DFT results

crystal & symmetry & system & theory & remark & result \\
\hline
ZnInGaO$_4$ & R3m & silicon at the gallium position, ordered model, q = +1, n$_{def}$ = 1×10²⁰ cm⁻³, without phonon-carrier scattering & PBEsol (partly with r2SCAN force constants) + T-matrix and Boltzmann transport & the same calculation in r2SCAN missed its lab check on dopants that give free carriers; the defect's scattering is probably a little low; the real, disordered material conducts heat much less well & average phonon-defect scattering rate at 0.5 THz due to force-constant changes only 0.0026 ns⁻¹ \\
MgO & Fm-3m & Ti on Mg's site, charge +1, 1 unpaired electron, no free-carrier scattering, 1e20 defects/cm³ & PBEsol (partly with r2SCAN force constants) + T-matrix and Boltzmann transport & the same calculation in r2SCAN missed its lab check on dopants that give free carriers; the defect's scattering is probably a little low; leaves out scattering by the defect's spin or reorientation; sensitive to a small gap between the defect's levels & average phonon-defect scattering rate at 2 THz due to force-constant changes only 0.082 ns⁻¹; average phonon-defect scattering rate at 3 THz due to force-constant changes only 0.37 ns⁻¹; average phonon-defect scattering rate at 4 THz due to force-constant changes only 1.0 ns⁻¹; average phonon-defect scattering rate at 6 THz due to force-constant changes only 5.0 ns⁻¹; average phonon-defect scattering rate at 8 THz due to force-constant changes only 29 ns⁻¹; average phonon-defect scattering rate at 12 THz due to force-constant changes only 110 ns⁻¹ \\
β-SiC & - & gallium at the carbon position, defect conc. 1E20/cm3, q = +1, 2 unpaired e⁻, excl. free-carrier scattering & HSE06 (partly with r2SCAN force constants) + T-matrix and Boltzmann transport & the same calculation in r2SCAN missed its lab check on dopants that give free carriers; the defect's scattering is probably a little low; leaves out scattering by the defect's spin or reorientation; rough, as its electronic state depends on the k-points & average phonon-defect scattering rate at 2 THz due to force-constant changes only 0.88 ns⁻¹; average phonon-defect scattering rate at 3 THz due to force-constant changes only 6.1 ns⁻¹; average phonon-defect scattering rate at 4 THz due to force-constant changes only 33 ns⁻¹; average phonon-defect scattering rate at 6 THz due to force-constant changes only 300 ns⁻¹; average phonon-defect scattering rate at 8 THz due to force-constant changes only 250 ns⁻¹; average phonon-defect scattering rate at 12 THz due to force-constant changes only 130 ns⁻¹ \\
zincblende AlSb & - & interstitial magnesium, charge state +2, free-carrier scattering neglected, defect concentration 1 × 10²⁰ cm⁻³ & r2SCAN + T-matrix and Boltzmann transport & this method missed its lab check on dopants that give free carriers; the defect's scattering is probably a little low & average phonon-defect scattering rate at 0.5 THz due to force-constant changes only 0.0089 ns⁻¹; average phonon-defect scattering rate at 1 THz due to force-constant changes only 0.24 ns⁻¹; average phonon-defect scattering rate at 1.5 THz due to force-constant changes only 3.9 ns⁻¹; average phonon-defect scattering rate at 2 THz due to force-constant changes only 24 ns⁻¹; average phonon-defect scattering rate at 3 THz due to force-constant changes only 67 ns⁻¹ \\
alpha-Al$_2$O$_3$ & - & interstitial iron, defect conc. 1E20/cm3, q = +1, 3 unpaired e⁻, excl. free-carrier scattering & r2SCAN + T-matrix and Boltzmann transport & this method missed its lab check on dopants that give free carriers; the defect's scattering is probably a little low; leaves out scattering by the defect's spin or reorientation & average phonon-defect scattering rate at 2 THz due to force-constant changes only 2.2 ns⁻¹; average phonon-defect scattering rate at 3 THz due to force-constant changes only 14 ns⁻¹; average phonon-defect scattering rate at 4 THz due to force-constant changes only 54 ns⁻¹; average phonon-defect scattering rate at 6 THz due to force-constant changes only 170 ns⁻¹; average phonon-defect scattering rate at 8 THz due to force-constant changes only 170 ns⁻¹; average phonon-defect scattering rate at 12 THz due to force-constant changes only 160 ns⁻¹ \\